DFT results

compound	system	theory	remark	shortest bond from adsorbate Ru to surface C [Å]
Cp2Ru on the clean TaC(100) surface	coverage 0.78 per nm², intact	rev-vdW-DF2	partly dissociated, with a bond stretched by over 18%	2.02